Formula, Case, Theory, Remark, Result
Pt thermal ALD on Pt(111) with PtF6 as the precursor and B2H6 as the co-reactant, "doses: 10 Pa for 2 s then 100 Pa for 10 s, with 5 s purges", a mean-field microkinetic model on r²SCAN+rVV10//rev-vdW-DF2 (worse than guessing on published processes), "this model missed its lab check; depends on steps whose barriers are unknown; saturation is unsure, as dense layers rebuild the surface; self-limited growth, with solid B favoured; the outcome rests on a by-product's vapour pressure, which is very unsure", net Pt loading per cycle at T = 200 °C 5.1 atoms/nm²
"thermal ALD of PtSi on Si-terminated PtSi(011) (axes b < a < c) from Pt(MeCp)(CH3)3, then Si2Cl6, then H2", "doses: 10 Pa for 2 s then 100 Pa for 10 s then 100 Pa for 10 s, with 5 s purges", a mean-field microkinetic model on rev-vdW-DF2 (worse than guessing on published processes), "this model missed its lab check; growth from the precursor alone may be false; the model has no sink for the precursor's carbon, so any that stays limits growth; saturation is unsure, as dense layers rebuild the surface; no growth of PtSi; that may be false, as this functional puts deposition too far uphill", net Pt loading per cycle at T = 200 °C 0.00 atoms/nm²; net Si loading per cycle at T = 200 °C 0.00 atoms/nm²